Q: What does rev-vdW-DF2 give for a bilayer of α-In2Se3-type Ga2Se3 (fourfold side down) sliding from AbBcA BcCaB to AbBcA CaAbC stacking (stacking notation starts at the bottom, capitals mark anions) (remark: not checked against measurements; rough, as the gap is nearly or fully closed)?
A: The change in the vacuum-to-vacuum electric potential difference, top minus bottom is -2.4 mV and the switchable vertical polarization in 2D (half the absolute difference in areal dipole density between the two states) is 0.011 pC/m.

Task: estimate the HSE06-D3(BJ) on r²SCAN+rVV10 geometries result for R-stacked bilayer WSe2 sliding from the AbA BcB to the AbA CaC configuration (stacking notation starts at the bottom, capitals mark anions) (remark: not checked against measurements).
Answer: change in the vacuum-to-vacuum electric potential difference, top minus bottom 89.4 mV and switchable vertical polarization in 2D (half the absolute difference in areal dipole density between the two states) 0.396 pC/m

Task: estimate the HSE06-D3(BJ) on r²SCAN+rVV10 geometries result for monolayer PtSe2 sliding on monolayer HfSe2 from the antiparallel AbC AcB to the antiparallel AbC BaC configuration (anion positions in capital letters, lowest plane first, strained to remove the lattice mismatch) (remark: not checked against measurements).
Answer: change in the vacuum-to-vacuum electric potential difference, top minus bottom -123.3 mV and switchable vertical polarization in 2D (half the absolute difference in areal dipole density between the two states) 0.546 pC/m

Q: What does HSE06-D3(BJ) on r²SCAN+rVV10 geometries give for an antiparallel bilayer of ZrSe2 sliding from AbC AcB to AbC BaC stacking (under a vertical pressure of 8 GPa, sites lettered from the bottom, anions in capitals) (remark: not checked against measurements)?
A: The change in the vacuum-to-vacuum electric potential difference, top minus bottom is -104.3 mV and the switchable vertical polarization in 2D (half the absolute difference in areal dipole density between the two states) is 0.462 pC/m.

Q: What does HSE06-D3(BJ) on r²SCAN+rVV10 geometries give for R-stacked bilayer MoSe2 sliding from the AbA BcB to the AbA CaC configuration (stacking notation starts at the bottom, capitals mark anions) (remark: not checked against measurements)?
A: The change in the vacuum-to-vacuum electric potential difference, top minus bottom is 92.7 mV and the switchable vertical polarization in 2D (half the absolute difference in areal dipole density between the two states) is 0.411 pC/m.

Task: estimate the HSE06-D3(BJ) on r²SCAN+rVV10 geometries result for AP-stacked bilayer HfS2 along the sliding path from AbC AcB to AbC BaC (at 4 GPa vertical pressure, sites listed from the bottom up, capitals for anions) (remark: not checked against measurements).
Answer: change in the vacuum-to-vacuum electric potential difference, top minus bottom -37.2 mV and switchable vertical polarization in 2D (half the absolute difference in areal dipole density between the two states) 0.165 pC/m

Task: estimate the HSE06-D3(BJ) on r²SCAN+rVV10 geometries result for R-stacked bilayer WS2 sliding from the AbA BcB to the AbA CaC configuration (at 4 GPa vertical pressure, sites listed from the bottom up, capitals for anions) (remark: not checked against measurements).
Answer: change in the vacuum-to-vacuum electric potential difference, top minus bottom 196.4 mV and switchable vertical polarization in 2D (half the absolute difference in areal dipole density between the two states) 0.870 pC/m

Task: estimate the HSE06-D3(BJ) on r²SCAN+rVV10 geometries result for R-stacked bilayer MoS2 sliding from the AbA BcB to the AbA CaC configuration (under -1% biaxial strain, stacking listed bottom to top, anions in uppercase) (remark: not checked against measurements).
Answer: change in the vacuum-to-vacuum electric potential difference, top minus bottom 94.0 mV and switchable vertical polarization in 2D (half the absolute difference in areal dipole density between the two states) 0.416 pC/m

Task: estimate the r²SCAN+rVV10 result for AP-stacked bilayer SnSe2 along the sliding path from AbC AcB to AbC BaC (stacking notation starts at the bottom, capitals mark anions) (remark: not checked against measurements).
Answer: change in the vacuum-to-vacuum electric potential difference, top minus bottom -33.5 mV, switchable vertical polarization in 2D (half the absolute difference in areal dipole density between the two states) 0.148 pC/m, interlayer cohesive energy 16.21 meV/Å^2, energy barrier for interlayer sliding 19.60 meV per unit cell, energy barrier per unit area for interlayer sliding 1.554 meV/Å^2 and maximum interlayer shear stress 356 MPa